First-principles data

Task: estimate the TASK result for a (100) slab of Al2In3Sb5 (Imm2, no. 44) (9.0 Å thick layer).
Answer: electron affinity 3.40 eV